Relaxed structures from a DFT study of interstitial O near the interface of amorphous HfO2 on amorphous InGaZn4O7

They can include metastable forms and reference structures, such as a clean host or a free molecule. Learned potentials proposed many of the starting structures, and made any amorphous part.

A periodic cell (Ga11Hf40In11O157Zn44), relaxed in r2SCAN:
263
Lattice="11 0 0 0 11 0 0 0 26.5684" pbc="T T T"
O 4.38 8.569 0.068
O 2.923 6.418 0.617
O 10.927 7.101 0.553
In 1.466 2.529 0.828
O 6.726 8.962 0.946
O 9.702 9.489 0.889
Zn 7.322 7.114 1.125
Zn 0.119 10.797 1.077
O 6.162 5.547 1.335
Zn 5.876 1.773 1.435
O 1.219 4.481 1.437
Zn 2.856 8.35 1.397
O 1.859 9.959 1.356
O 5.135 10.962 1.514
In 7.961 10.493 1.605
O 10.844 1.579 2.025
Zn 4.405 6.018 1.967
Zn 3.291 0.051 2.133
Zn 10.15 7.913 2.191
O 7.788 1.433 2.315
O 2.607 1.861 2.458
Zn 5.5 9.152 2.543
O 5.398 3.222 2.601
O 8.883 4.125 2.7
Zn 6.91 4.364 2.722
Ga 9.281 2.359 2.788
O 8.406 7.258 2.793
O 4.185 7.806 2.848
Zn 1.443 5.18 3.18
O 3.428 5.423 3.596
O 7.018 9.961 3.601
Zn 0.967 1.851 3.717
In 3.72 3.216 3.74
O 0.103 6.526 3.651
O 10.244 9.192 3.919
O 3.967 10.591 3.997
In 9.025 5.722 4.141
Zn 5.763 0.254 4.401
O 1.698 3.543 4.418
O 9.95 1.887 4.526
Zn 8.197 8.715 4.487
O 7.072 4.894 4.642
Ga 3.586 7.045 4.615
O 2.175 8.377 4.576
Ga 0.39 7.973 4.776
Zn 10.134 10.952 4.752
O 1.265 0.319 5.104
O 5.004 2.077 5.057
Ga 2.733 10.048 5.184
Zn 6.354 3.373 5.499
O 8.264 7.213 5.687
O 5.044 7.41 5.684
Zn 1.045 4.716 5.904
O 10.043 4.984 5.874
Zn 9.561 3.087 6.119
Zn 6.512 6.165 6.114
O 8.888 10.396 6.13
O 2.391 6.119 6.247
O 6.001 10.86 6.393
O 0.091 7.958 6.585
Ga 1.18 1.376 6.657
O 7.765 2.434 6.741
Zn 4.678 1.321 6.803
Zn 5.356 8.991 6.764
O 0.473 3.032 6.923
O 5.344 4.53 6.893
O 3.291 9.509 6.899
Ga 7.683 0.514 6.957
O 2.849 1.146 7.41
In 9.458 6.606 7.35
Zn 10.219 9.596 7.41
Zn 3.699 5.325 7.493
Zn 1.987 7.706 7.559
O 0.07 0.36 7.723
O 7.622 5.558 7.997
In 6.573 3.686 8.44
O 6.343 8.363 8.364
O 5.232 2.036 8.537
Ga 2.67 10.493 8.493
Zn 0.652 3.921 8.721
O 10.697 5.606 8.742
O 7.684 0.291 8.772
O 3.478 6.944 8.846
O 9.405 8.417 8.772
O 1.429 9.147 8.835
O 2.616 4.179 8.888
Zn 3.324 2.391 9.239
Ga 0.242 0.972 9.469
Zn 4.644 8.384 9.485
O 4.203 10.283 9.616
Zn 5.766 0.565 9.672
In 6.749 6.484 9.653
O 2.05 0.82 9.848
O 10.687 2.65 9.829
In 7.711 9.36 9.83
O 5.339 4.926 10.044
Zn 8.276 1.391 10.443
O 7.372 3.159 10.414
In 10.953 8.996 10.363
O 10.099 10.934 10.412
In 3.284 5.563 10.454
Ga 10.303 5.954 10.481
O 8.452 6.15 10.911
O 6.046 8.02 10.886
O 6.947 0 11.146
O 4.084 2.131 11.076
O 0.564 7.149 11.085
Zn 5.589 3.391 11.39
O 8.968 8.889 11.515
In 3.357 0.021 11.564
Zn 8.434 4.287 11.665
Zn 10.754 2.678 11.797
O 10.431 4.607 11.753
O 1.609 9.833 11.937
O 2.287 4.651 12.072
O 3.724 6.933 12.122
Zn 2.078 7.994 12.211
O 9.059 1.686 12.308
Zn 9.343 10.691 12.273
Zn 2.716 2.722 12.377
Zn 8.383 7.417 12.599
O 4.781 9.791 12.6
Ga 5.177 7.982 12.651
O 1.019 1.866 12.964
Zn 6.466 10.764 13.038
Zn 0.518 5.537 13.125
O 5.176 4.053 13.186
O 6.618 7.081 13.431
O 3.666 0.925 13.508
O 8.191 4.132 13.589
Zn 3.524 5.166 13.567
Zn 1.039 10.865 13.708
O 6.505 1.638 13.78
O 1.357 7.207 13.812
Ga 8.243 2.286 13.914
O 10.169 10.086 13.864
Zn 6.511 5.148 13.975
O 9.595 6.701 13.989
O 2.963 3.24 14.365
O 7.374 9.632 14.374
Zn 10.752 8.219 14.452
O 10.917 4.257 14.623
Zn 4.04 10.223 14.597
Hf 4.777 2.244 14.681
O 4.602 8.249 14.721
O 2.149 9.656 14.914
Hf 1.149 2.714 14.965
O 9.291 1.525 15.214
Hf 9.282 5.21 15.386
O 3.263 5.777 15.387
Hf 2.534 7.658 15.489
Hf 6.628 7.939 15.527
O 1.011 0.869 15.57
O 7.315 5.948 15.62
Hf 8.954 10.336 15.588
O 4.622 0.722 16.058
O 5.13 3.757 16.085
O 8.107 3.702 16.208
O 10.732 9.389 16.165
O 8.519 8.375 16.322
O 7.352 0.489 16.41
O 0.851 7.172 16.41
O 1.834 3.48 16.757
Hf 1.425 10.377 16.915
O 5.415 6.593 17.016
O 5.881 9.141 17.003
Hf 3.462 4.719 17.119
Hf 8.578 1.954 17.248
O 2.911 8.875 17.213
Hf 6.6 4.81 17.342
O 9.735 5.803 17.284
Hf 10.336 7.825 17.539
Hf 5.788 0.112 17.611
O 9.788 0.316 17.603
O 1.906 0.895 18.087
O 10.156 3.056 18.075
Hf 4.518 7.977 18.167
O 3.059 6.321 18.339
Hf 1.067 2.581 18.539
O 4.976 4.341 18.516
O 7.557 3.256 18.582
O 0.366 9.492 18.581
O 7.602 5.939 18.835
O 7.548 0.565 18.908
O 8.869 8.619 18.973
O 4.75 9.921 18.967
O 2.523 3.884 19.115
O 5.116 1.553 19.18
Hf 9.255 4.731 19.176
O 0.469 7.065 19.341
Hf 9.385 10.577 19.487
O 5.618 7.47 19.828
Hf 1.837 5.718 20.039
Hf 4.287 3.25 20.077
O 0.128 4.416 20.129
Hf 7.713 7.567 20.217
Hf 1.101 8.806 20.346
O 0.801 1.864 20.424
Hf 7.316 2.043 20.476
Hf 4.416 0.001 20.562
O 2.464 10.333 20.567
O 9.189 1.259 20.677
O 8.686 3.688 20.782
O 2.725 7.566 20.798
O 9.105 6.325 20.9
O 10.887 10.339 21.002
O 5.946 3.506 21.118
O 3.433 1.689 21.248
O 3.5 4.955 21.243
O 8.362 9.578 21.278
O 6.252 0.483 21.374
Hf 10.345 2.796 21.518
Hf 4.705 7.371 21.669
Hf 1.666 0.701 21.87
O 4.764 9.445 21.878
O 6.775 7.928 22.124
O 10.995 8.029 22.065
O 1.241 5.848 22.26
Hf 6.667 9.968 22.631
O 7.579 2.361 22.732
O 5.718 5.881 22.659
Hf 10.01 6.117 22.701
O 1.503 3.082 22.752
Hf 9.935 9.851 22.793
O 10.823 1.113 22.89
O 1.641 9.728 23.035
Hf 6.448 4.039 23.052
O 10.238 4.073 23.104
Hf 2.747 4.523 23.077
O 3.623 7.364 23.392
Hf 1.606 7.671 23.388
O 8.164 5.423 23.538
O 4.5 3.461 23.614
O 8.973 8.001 23.642
O 8.294 10.756 23.626
O 2.329 0.986 23.849
Hf 7.052 7.07 24.105
O 5.683 0.607 24.272
Hf 0.477 2.38 24.507
O 0.016 6.73 24.537
O 6.142 8.91 24.477
Hf 7.698 1.432 24.629
O 2.415 5.658 24.748
O 10.724 9.695 24.744
Hf 4.044 1.853 24.878
Zn 9.096 4.062 24.861
O 9.516 2.06 25.045
O 7.132 3.499 25.034
Hf 1.819 10.378 25.053
O 5.595 6.07 25.265
O 2.097 8.354 25.268
O 2.327 2.962 25.503
Hf 3.885 7.089 25.454
O 10.939 4.092 25.68
Hf 9.865 8.103 25.659
O 3.639 0.001 25.79
O 8.154 7.103 25.91
O 0.792 0.885 26.064
Hf 5.544 10.158 26.059
O 7.247 0.37 26.342
Zn 5.889 4.367 26.322
Hf 1.057 5.636 26.34
O 4.998 2.617 26.434

A periodic cell (Ga22Hf80In22O315Zn88, charge +2), relaxed in HSE06:
527
Lattice="11 11 0 -11 11 0 0 0 26.5684" pbc="T T T"
O -6.612 8.581 0.126
O 4.411 8.596 0.104
O -0.058 7.103 0.549
O 2.952 17.45 0.627
O -0.045 18.096 0.551
O 2.937 6.475 0.673
In 1.506 2.484 0.845
In 1.491 13.518 0.839
O -4.233 8.948 0.923
O 6.774 8.955 0.925
O -1.279 9.491 0.883
O -1.274 20.473 0.891
Zn 0.175 21.768 1.042
Zn -3.657 7.084 1.098
Zn 0.156 10.791 1.056
Zn -3.663 18.088 1.122
O -4.828 5.518 1.277
O -4.836 16.533 1.335
Zn -8.14 8.353 1.428
Zn 2.878 8.373 1.431
O 1.898 9.982 1.393
Zn -5.096 12.76 1.438
Zn 5.902 12.8 1.438
O 1.31 4.449 1.453
O -9.15 9.936 1.543
O -5.853 10.951 1.528
O 5.193 10.98 1.485
O 1.303 15.47 1.47
In -3.015 10.483 1.584
In 7.996 10.493 1.56
O -0.116 1.572 2.002
Zn 4.423 6.025 1.985
O -0.12 12.58 2.018
Zn 4.428 17.004 1.957
Zn 3.343 11.075 2.131
Zn -0.835 7.91 2.184
Zn -7.688 11.04 2.193
O 7.835 12.432 2.222
Zn -0.815 18.907 2.195
O -3.171 12.407 2.3
Zn -5.461 9.132 2.516
Zn 5.542 9.161 2.509
O -8.367 12.854 2.481
O 2.641 12.869 2.463
O -5.588 14.203 2.605
O 5.404 14.23 2.6
Ga -1.685 2.353 2.733
O -2.1 4.113 2.676
Zn -4.077 4.37 2.688
O -2.101 15.105 2.688
Zn -4.078 15.349 2.71
O -2.571 7.226 2.779
Ga -1.689 13.345 2.764
O -2.562 18.228 2.786
O -6.77 7.792 2.858
O 4.236 7.816 2.868
Zn 1.478 5.162 3.199
Zn 1.48 16.17 3.216
O 3.457 5.423 3.621
O -3.955 9.941 3.583
O 7.061 9.965 3.573
O 3.461 16.419 3.612
Zn 0.985 1.841 3.723
O 0.122 6.497 3.655
Zn 0.997 12.846 3.712
In -7.26 14.208 3.738
In 3.74 14.211 3.741
O 0.119 17.501 3.667
O -0.732 9.162 3.919
O -0.743 20.16 3.933
O -7.017 10.565 4.04
O 3.995 10.572 3.99
In -1.95 5.689 4.119
In -1.951 16.686 4.123
O 1.731 3.527 4.432
Zn 8.214 8.648 4.397
Zn -2.782 8.655 4.421
Zn -5.221 11.222 4.4
Zn 5.785 11.223 4.409
O 1.735 14.525 4.438
O -1.043 1.873 4.479
O -1.029 12.871 4.502
O -3.905 4.873 4.614
Ga 3.63 7.059 4.592
O 2.194 8.351 4.592
O -3.903 15.871 4.627
Ga 3.634 18.057 4.58
O 2.19 19.34 4.607
Zn -0.855 10.935 4.724
Zn 10.132 10.937 4.721
Ga 0.408 7.939 4.774
Ga 0.402 18.944 4.788
O -5.99 13.072 5.049
O 5.019 13.072 5.045
O -9.732 11.3 5.117
O 1.29 11.307 5.091
Ga -8.274 10.024 5.192
Ga 2.748 10.034 5.164
Zn -4.638 14.362 5.491
Zn 6.366 14.369 5.493
O -2.715 7.18 5.667
O -5.946 7.392 5.692
O 5.053 7.396 5.7
O -2.721 18.189 5.666
Zn 1.051 4.673 5.915
O -0.95 4.951 5.855
Zn 1.048 15.676 5.92
O -0.955 15.953 5.86
Zn -1.433 3.055 6.083
Zn -4.473 6.144 6.071
O -2.093 10.42 6.117
O 8.914 10.448 6.137
Zn -1.43 14.055 6.094
Zn -4.476 17.145 6.073
O 2.37 6.082 6.29
O 2.365 17.077 6.296
O -4.989 10.857 6.392
O 6.019 10.858 6.398
O 0.083 7.925 6.575
Ga 1.196 12.347 6.646
O 0.073 18.938 6.591
Ga 1.18 1.334 6.676
Zn -5.636 8.988 6.741
O -3.23 13.424 6.738
O 7.771 13.431 6.747
Zn 5.361 8.989 6.759
Zn -6.335 12.313 6.78
Zn 4.679 12.317 6.783
O 0.454 2.978 6.935
O -7.708 9.497 6.903
O 3.306 9.522 6.882
Ga -3.31 11.514 6.936
O 0.465 13.986 6.93
O -5.641 15.518 6.89
O 5.365 15.519 6.896
Ga 7.688 11.523 6.962
In -1.53 6.557 7.316
In -1.541 17.561 7.311
Zn -0.808 9.562 7.357
O -8.15 12.125 7.425
O 2.859 12.142 7.411
Zn -0.828 20.57 7.37
Zn 3.705 5.298 7.491
Zn 3.707 16.299 7.491
Zn 1.987 7.653 7.557
Zn 1.982 18.648 7.566
O 0.141 11.28 7.714
O 0.14 0.274 7.767
O -3.356 5.523 7.99
O -3.37 16.535 7.983
O -4.645 8.348 8.35
O 6.336 8.359 8.375
In -4.419 14.669 8.413
In 6.586 14.667 8.426
Ga -8.337 10.452 8.487
Ga 2.666 10.47 8.473
O -5.765 13.035 8.516
O 5.246 13.034 8.519
Zn 0.647 3.887 8.728
O -0.334 5.562 8.743
O -1.599 8.389 8.746
O -3.296 11.268 8.746
Zn 0.643 14.894 8.722
O -0.312 16.59 8.722
O 1.482 9.082 8.849
O 7.711 11.274 8.773
O -1.624 19.407 8.769
O 2.614 4.153 8.901
O 3.501 6.904 8.869
O 2.609 15.158 8.913
O 3.504 17.897 8.863
O 1.485 20.065 8.886
Zn -7.679 13.36 9.224
Zn 3.322 13.366 9.212
Zn -6.36 8.365 9.435
Ga 0.252 11.929 9.441
Ga 0.272 0.919 9.494
Zn 4.622 8.378 9.478
In -4.256 6.468 9.59
O -6.789 10.256 9.595
O 4.192 10.272 9.611
Zn -5.235 11.526 9.581
Zn 5.746 11.544 9.627
In -4.285 17.481 9.583
In -3.282 9.353 9.785
In 7.691 9.356 9.828
O 2.05 11.788 9.833
O -0.312 13.595 9.812
O -0.239 2.597 9.881
O -8.926 11.765 9.86
O -5.652 15.916 10.031
O 5.357 15.919 10.038
In -0.062 8.943 10.277
In -0.096 19.941 10.273
In 3.304 5.514 10.447
O -0.876 10.873 10.376
Zn -2.747 12.368 10.42
Zn 8.253 12.363 10.437
O -3.648 14.13 10.386
O 7.363 14.138 10.411
Ga -0.738 16.934 10.444
Ga -0.737 5.927 10.468
O 10.161 10.879 10.463
In 3.315 16.52 10.454
O -4.93 7.998 10.84
O -2.588 17.14 10.845
O -2.583 6.14 10.885
O 6.057 8.001 10.869
O 0.51 7.131 11.074
O -4.093 10.991 11.087
O 6.905 10.988 11.11
O -6.957 13.123 11.075
O 4.052 13.13 11.06
O 0.482 18.146 11.097
Zn -5.442 14.364 11.352
Zn 5.564 14.373 11.375
O -2.078 8.881 11.48
In -7.626 11.012 11.528
In 3.321 11.028 11.543
O -2.075 19.903 11.531
Zn -2.593 4.295 11.633
Zn -2.591 15.279 11.591
O -0.595 4.572 11.742
O -0.602 15.571 11.689
Zn -0.228 2.641 11.838
Zn -0.244 13.649 11.771
O 1.598 9.838 11.926
O -9.361 9.843 11.971
O 2.282 4.618 12.07
O 3.709 6.922 12.091
Zn 2.059 7.994 12.137
O 2.27 15.674 12.083
O 3.697 17.944 12.084
Zn 2.038 18.973 12.139
Zn -1.586 10.637 12.219
Zn 9.408 10.634 12.314
O -1.932 12.62 12.275
O 9.072 12.62 12.269
Zn 2.721 13.737 12.393
Zn -2.743 7.42 12.536
Ga -5.836 7.991 12.506
Zn -8.275 13.685 12.451
Zn -2.724 18.375 12.493
Ga 5.154 7.989 12.575
O -6.291 9.764 12.588
O 4.71 9.78 12.59
Zn -4.643 10.809 12.937
Zn 0.584 5.509 13.025
Zn 6.371 10.802 12.966
O 1.014 12.874 12.982
Zn 0.527 16.526 13.035
O 0.978 1.849 13.149
O -5.867 15.05 13.152
O 5.114 15.085 13.16
O 6.545 7.096 13.432
O -4.518 7.093 13.452
O -7.292 11.974 13.488
O 3.667 11.982 13.481
O -2.857 15.116 13.518
O -2.845 4.136 13.566
Zn 3.488 5.176 13.584
Zn -9.948 10.839 13.607
Zn 3.458 16.185 13.634
Zn 1.034 10.919 13.682
O 6.448 12.68 13.683
O 1.382 7.176 13.75
O -4.487 12.641 13.773
Ga -2.758 13.284 13.835
Ga 8.177 13.29 13.778
O -1.443 17.642 13.791
O 1.344 18.244 13.796
O -1.484 6.728 13.876
O -0.807 10.01 13.862
Zn -4.544 5.129 13.995
Zn -4.545 16.131 13.97
O -0.801 21.036 14.008
Zn -0.253 8.171 14.309
O -3.865 9.625 14.302
Zn -0.376 19.141 14.338
O 2.949 3.262 14.405
O 7.167 9.703 14.404
O 2.948 14.282 14.39
Zn 4.076 10.318 14.617
O -0.063 15.283 14.579
O -0.026 4.37 14.67
O 4.539 8.274 14.736
Zn -6.97 10.366 14.687
Hf -6.192 13.302 14.686
Hf 4.771 13.287 14.671
O -6.573 8.349 14.802
O 2.168 9.792 14.883
Hf 1.147 13.742 14.992
Hf 1.134 2.838 15.071
O -8.918 9.994 15.069
O 9.111 12.478 15.093
O -1.733 12.518 15.151
Hf -1.758 16.219 15.227
Hf -1.744 5.351 15.329
O 3.127 5.843 15.398
Hf 2.573 7.79 15.381
Hf -2.27 10.358 15.361
Hf 2.537 18.836 15.395
Hf -4.515 7.91 15.537
Hf 6.54 7.891 15.525
Hf 8.751 10.335 15.527
O 3.041 16.881 15.463
O -3.756 5.945 15.623
O 0.946 11.921 15.628
O -3.735 16.926 15.593
O 0.638 0.929 15.844
O 4.798 11.735 16.008
O -5.842 14.848 16.008
O 5.092 14.845 16.019
O 0.643 7.968 16.14
O -2.564 8.382 16.12
O -6.232 11.784 16.061
O 0.544 19.171 16.148
O -2.422 19.331 16.076
O -2.794 3.821 16.234
O -2.825 14.735 16.166
O -0.754 10.016 16.589
O -3.465 11.462 16.577
O -0.022 1.905 16.674
O 7.579 11.518 16.699
O 2.046 3.421 16.835
O 1.856 14.366 16.813
Hf 1.302 10.311 16.857
O -5.665 6.587 17.024
O 5.35 6.565 16.991
O 5.933 9.109 17.04
O -1.226 16.94 16.99
Hf 3.511 4.82 17.112
O -1.209 6.074 17.119
O -5.152 9.135 17.05
Hf -9.777 10.197 17.079
Hf 8.8 13.171 17.118
Hf 3.376 15.721 17.123
O -8.155 8.78 17.218
O 2.905 8.803 17.158
O 10.039 10.196 17.199
Hf -2.255 13.071 17.197
Hf -4.347 15.717 17.334
Hf -4.426 4.75 17.385
Hf -0.911 8.082 17.444
Hf -0.835 18.815 17.559
Hf -5.159 11.113 17.695
Hf 5.834 11.082 17.685
O -0.752 14.471 18.016
O 1.964 11.716 18.075
O -0.727 3.598 18.184
Hf -6.548 7.967 18.193
Hf 4.471 7.955 18.169
O -9.235 11.713 18.195
O -0.859 12.017 18.299
O 7.268 13.834 18.304
O -3.71 13.883 18.32
O 3.015 6.328 18.384
O 2.96 17.262 18.39
Hf 1.004 2.52 18.514
Hf 0.908 13.296 18.511
O -6.038 15.331 18.484
O 4.863 15.266 18.49
O 0.33 9.415 18.623
O -3.361 5.863 18.736
O -3.307 16.797 18.759
O 0.513 20.075 18.77
O -2.244 8.682 18.922
O 4.664 9.896 18.944
O -2.289 19.404 18.888
O -6.353 9.956 18.982
O -3.531 11.283 19.045
O 9.768 12.223 18.968
O 7.353 11.094 19.145
O 0.107 17.488 19.096
Hf -1.482 5.205 19.229
O 5.109 12.506 19.223
O -5.876 12.553 19.227
O 2.271 14.814 19.234
Hf -1.435 16.007 19.188
O 2.367 3.911 19.272
O 0.301 6.877 19.339
Hf 9.175 10.286 19.5
Hf -1.651 10.615 19.579
O 5.565 7.362 19.833
O -5.411 7.477 19.838
Hf 4.122 14.241 20.078
Hf -6.726 14.354 20.094
Hf 1.766 16.673 20.095
Hf 1.82 5.735 20.158
Hf 7.122 13.001 20.247
Hf -3.373 7.746 20.3
O 9.188 12.322 20.284
Hf -3.775 12.988 20.332
Hf -3.407 18.49 20.281
O -2.419 3.767 20.386
Hf 1.054 8.8 20.365
O -2.333 14.561 20.409
O 0.636 2.214 20.51
O 0.628 12.955 20.51
O 2.392 10.318 20.586
Hf 4.359 10.957 20.565
Hf -6.625 11.067 20.59
Hf 1.178 20.009 20.632
O -8.619 10.568 20.704
O 2.662 18.584 20.717
O -0.116 4.772 20.798
O 2.682 7.582 20.759
O -0.077 15.608 20.782
O -2.026 12.09 20.887
O -2.052 6.487 20.957
O -2.069 17.278 20.989
O -0.325 21.348 21.003
O -0.141 10.324 21.064
O 5.867 14.405 21.057
O -5.037 14.464 21.125
O 3.615 5.077 21.247
O 8.269 9.443 21.203
O 3.338 12.657 21.179
O -7.58 12.84 21.183
O 3.53 15.97 21.195
O -2.683 9.515 21.297
O 6.157 11.528 21.447
O -4.848 11.554 21.475
Hf -1.009 2.927 21.565
Hf -0.963 13.691 21.6
Hf 4.674 7.302 21.693
Hf -6.327 7.377 21.68
O 4.728 9.404 21.857
O -6.314 9.463 21.87
Hf 1.593 11.713 21.87
Hf -9.38 12.086 21.859
O -0.058 18.888 22.026
O -0.015 7.986 22.063
O 6.694 7.908 22.154
O -4.334 7.992 22.182
O 1.38 16.859 22.326
O 1.405 5.896 22.367
O 7.941 13.461 22.448
Hf -0.828 6.007 22.538
Hf -0.817 16.825 22.5
O -5.239 5.848 22.597
O 5.756 5.84 22.69
Hf -4.451 10.042 22.744
Hf 6.595 9.974 22.659
O -3.157 13.49 22.727
O -0.17 1.301 22.891
O 1.744 3.154 22.92
O -9.56 9.622 22.935
Hf -1.128 9.842 22.853
O 1.708 14.176 22.926
Hf 6.563 15.043 22.882
Hf -1.074 20.737 22.858
O 1.652 9.729 23.033
O -0.162 12.116 22.961
Hf -4.449 15.027 23.037
Hf 2.925 15.604 23.135
O -0.684 4.018 23.233
Hf 2.94 4.63 23.168
O -0.71 14.89 23.239
O -2.751 5.456 23.434
O 3.596 7.254 23.406
Hf 1.585 7.718 23.435
O 8.323 10.853 23.435
O 3.578 18.272 23.365
O -2.733 16.429 23.508
Hf 1.528 18.602 23.462
O -2.736 10.812 23.606
O 4.63 14.454 23.581
O -2.105 8.155 23.724
O -8.552 11.898 23.738
O -6.389 14.449 23.651
O 2.372 11.975 23.811
O -2.145 19.203 23.761
Hf -3.904 7.061 24.086
Hf -3.904 18.042 24.107
O 5.756 11.587 24.212
O -5.285 11.564 24.258
Hf 0.465 2.492 24.526
O 0.002 6.732 24.487
O -4.938 8.872 24.518
O 6.109 8.889 24.474
Hf 0.542 13.43 24.508
O -0.049 17.691 24.497
Hf 7.76 12.411 24.596
O -0.233 9.665 24.741
Hf -3.23 12.465 24.68
Hf 4.087 12.865 24.839
O 7.164 14.48 24.834
O 2.431 16.68 24.82
O -0.262 20.681 24.77
Zn -1.904 4.128 24.894
O 2.481 5.605 24.888
Hf -9.185 10.406 24.94
Hf -6.94 12.842 24.879
Zn -1.862 15.084 24.946
Hf 1.861 10.41 25.037
O -3.826 14.518 25.032
O -1.487 2.096 25.101
O -1.448 13.05 25.139
O -5.406 6.086 25.223
O 2.155 19.409 25.239
O 5.604 6.094 25.28
O 2.149 8.379 25.277
Hf -7.093 7.139 25.462
Hf 3.902 7.116 25.498
O 2.354 2.874 25.55
Hf -1.134 8.084 25.643
O 2.424 13.915 25.57
O 3.702 11.009 25.737
Hf -1.156 19.078 25.67
O -0.061 4.118 25.756
O -7.369 10.988 25.772
O -0.001 15.066 25.758
O -2.813 7.006 25.891
O -2.818 18.009 25.922
O 0.813 0.857 26.012
Hf 5.585 10.152 26.05
Hf -5.46 10.159 26.09
O 0.841 11.883 26.056
O 7.359 11.298 26.237
Zn 5.913 15.372 26.202
O -3.74 11.369 26.341
Zn -5.106 15.369 26.301
Hf 1.086 5.631 26.407
O -5.94 13.584 26.411
O 5.142 13.584 26.361
Hf 1.092 16.622 26.4
